{"formula": "MgTaCo2", "sg": "P4/mmm", "xc": "DFT (PBEsol)", "electronic DOS in a window of about ±0.2 eV centered on the Fermi energy [states/eV per atom]": 0.740, "⟨v_F⟩ [10⁵ m/s]": 2.927, "electron spin polarization in an energy window around E_F [%]": 20.87, "G_VRH [GPa]": 67.93, "E_VRH [GPa]": 174.1, "C11 [GPa]": 249.8}
{"formula": "Mo2NbSi6", "sg": "C222", "xc": "WC", "electronic DOS in a window of about ±0.2 eV centered on the Fermi energy [states/eV per atom]": 0.285}
{"formula": "AlCoGe", "sg": "P4/nmm", "xc": "r²SCAN+SOC", "electronic DOS in a window of about ±0.2 eV centered on the Fermi energy [states/eV per atom]": 0.324, "highest spin moment of any atom [μ_B]": 0.654, "maximum absolute site-resolved orbital moment m_orb [μ_B]": 0.025}
{"formula": "Ti3In", "sg": "I4/mmm", "case": "+2% uniaxial strain along [001], other dimensions held", "xc": "LDA (VWN)", "electronic DOS in a window of about ±0.2 eV centered on the Fermi energy [states/eV per atom]": 1.033, "⟨v_F⟩ [10⁵ m/s]": 2.311}
{"formula": "VMoS4", "sg": "Pm", "xc": "HSE06+D3(BJ)", "electronic DOS in a window of about ±0.2 eV centered on the Fermi energy [states/eV per atom]": 0.304}
{"formula": "PtCaP", "sg": "P-6m2", "xc": "OFR2", "electronic DOS in a window of about ±0.2 eV centered on the Fermi energy [states/eV per atom]": 0.417, "⟨v_F⟩ [10⁵ m/s]": 6.574}
{"formula": "HfVS2Te2", "sg": "P-6m2", "xc": "r²SCAN+rVV10", "electronic DOS in a window of about ±0.2 eV centered on the Fermi energy [states/eV per atom]": 0.339, "electron spin polarization in an energy window around E_F [%]": -5.37, "highest spin moment of any atom [μ_B]": 1.293}
{"formula": "V2WC2", "sg": "R3m", "xc": "r2SCAN meta-GGA", "electronic DOS in a window of about ±0.2 eV centered on the Fermi energy [states/eV per atom]": 0.649, "orientationally averaged unscreened plasma frequency [eV]": 5.417, "free-carrier plasma energy in the ab plane [eV]": 5.071, "bare c-axis plasma frequency ω_p,c [eV]": 6.050, "orientation-averaged ρλ product [10⁻¹⁶ Ω m²]": 7.359, "in-plane ρλ product [10⁻¹⁶ Ω m²]": 8.076}
{"formula": "PtCuAl2", "sg": "P-6m2", "xc": "SOGGA11", "electronic DOS in a window of about ±0.2 eV centered on the Fermi energy [states/eV per atom]": 0.344, "orientationally averaged unscreened plasma frequency [eV]": 6.290, "free-carrier plasma energy in the ab plane [eV]": 5.561, "bare c-axis plasma frequency ω_p,c [eV]": 7.540, "orientation-averaged ρλ product [10⁻¹⁶ Ω m²]": 11.17, "in-plane ρλ product [10⁻¹⁶ Ω m²]": 11.79}
{"formula": "RhTa", "sg": "P4/mmm", "case": "on the lattice of VRh", "xc": "r²SCAN+rVV10", "electronic DOS in a window of about ±0.2 eV centered on the Fermi energy [states/eV per atom]": 0.584, "⟨v_F⟩ [10⁵ m/s]": 7.768}
{"formula": "ZnCuSr2N", "sg": "P4/mmm", "xc": "DFT (PBEsol)", "electronic DOS in a window of about ±0.2 eV centered on the Fermi energy [states/eV per atom]": 0.717, "G_VRH [GPa]": 27.69, "E_VRH [GPa]": 71.59, "C11 [GPa]": 104.8, "C12 [GPa]": 18.46, "C13 [GPa]": 31.06}
{"formula": "NbWAs2P2", "sg": "Cm", "xc": "DFT (PBEsol)", "electronic DOS in a window of about ±0.2 eV centered on the Fermi energy [states/eV per atom]": 0.403, "G_VRH [GPa]": 103.2, "E_VRH [GPa]": 256.4, "Poisson's ratio (Hill)": 0.243, "speed of sound (longitudinal, polycrystalline) [km/s]": 6.013, "transverse sound velocity v_t of the polycrystalline aggregate [km/s]": 3.506}